Calculated properties

Compound & Symmetry & System & Method & Result \\
\hline
ordered Hf0.375Zr0.625N & P-6m2 & ordering with P-6m2 symmetry, 38% of pairs unlike & PBEsol & theoretical band gap 0.00 eV \\
ordered Cd0.5Zn0.5Te & P3m1 & - & Stillinger-Weber (force field) & elastic constant C44 16.62 GPa \\
Cu4Ag2PtNi & P4/mmm & (001) in-plane biaxial strain of -1.2% & PBEsol & lattice constant a 4.213 Å; lattice constant c 11.64 Å; density 11.63 g/cm³; mean distance to the nearest neighbour 2.547 Å; shortest distance from Pt to its first shell of neighbours 2.585 Å; longest distance from Pt to its first shell of neighbours 3.054 Å \\
Al2PBi & R-3m & - & PET-MAD-S 1.6 (machine-learned potential) & volume 20.6 Å³/atom \\